ordered Mg0.25Cd0.5Zn0.25Te (space group No. 6), substitutional silver on the zinc site (Ag_Zn), site fraction 1/4
functional: DFT-r2SCAN
substitution energy E_sub: 1.42 eV

Ti2Ag (space group No. 139), substitutional gold on the titanium site (Au_Ti), site fraction 1/18
functional: MACE-MPA-0 (machine-learned potential)
substitution energy E_sub: -0.06 eV

zinc blende InAs, substitutional mercury on the indium site (Hg_In), site fraction 1/16
functional: r2SCAN+D3(BJ)
remark: doubtful
substitution energy E_sub: 1.49 eV

Ba3Fe2AlO9 (space group P-3m1), Ca substituting for Ba (site 2 of 2), 1 in 9
functional: r2SCAN+rVV10
remark: doubtful: the cells may differ in a second way, such as a distortion that only some of them made, so their differences needn't come from the stated change
substitution energy E_sub: -0.17 eV

Ag2SnTe3 (space group No. 9), substitutional arsenic on the tellurium site (As_Te) (site 3 of 3), site fraction 1/18
functional: DFT-r2SCAN
substitution energy E_sub: 0.99 eV

Hf3CN2 (space group No. 123), substitutional tin on the hafnium site (Sn_Hf) (next to 2 C and 4 N), site fraction 1/24
functional: SevenNet-l3i5 (machine-learned potential)
substitution energy E_sub: 5.58 eV

CdHgTe2 (space group Pm), In substituting for Hg (site 1 of 3), 1 in 6
functional: DFT-HSE06
remark: doubtful
substitution energy E_sub: 0.36 eV

Pb6S5Se (space group P-3m1), Te substituting for S (site 2 of 3), 1 in 15
functional: DFT-HSE06
remark: doubtful: it includes the strain energy of another functional's geometry
substitution energy E_sub: 0.51 eV

Pd3Bi2S2 (space group No. 199), substitutional tungsten on the bismuth site (W_Bi), site fraction 1/8
functional: BEEF-vdW
remark: doubtful: it includes the strain energy of another functional's geometry
substitution energy E_sub: 3.75 eV

Zr3GeO8 (space group No. 121), substitutional chromium on the germanium site (Cr_Ge), site fraction 1/4
functional: DFT-PBEsol
substitution energy E_sub: 0.28 eV

TiO (space group Pm), S substituting for O (site 1 of 9), 1 in 18
functional: DFT-PBEsol
substitution energy E_sub: 4.63 eV

CrPt5 (space group No. 38), substitutional nickel on the chromium site (Ni_Cr), site fraction 1/6
functional: DFT-r2SCAN
substitution energy E_sub: 0.96 eV

Ag2ZnSiO4 (space group No. 7), substitutional nickel on the silicon site (Ni_Si), site fraction 1/4
functional: DFT-HSE06
substitution energy E_sub: 8.19 eV

PtTe (space group R-3m), Ge substituting for Pt, 1 in 14
functional: PET-MAD-S 1.6 (machine-learned potential)
remark: doubtful: it includes the strain energy of another functional's geometry
substitution energy E_sub: 0.96 eV

2H epsilon-GaSe, substitutional chromium on the gallium site (Cr_Ga) (site 1 of 2), site fraction 1/16
functional: PET-OMat-S+D3(BJ) (machine-learned potential)
substitution energy E_sub: 1.75 eV

SrCaAg3 (space group No. 63), substitutional sodium on the calcium site (Na_Ca), site fraction 1/6
functional: DFT-r2SCAN
substitution energy E_sub: 0.80 eV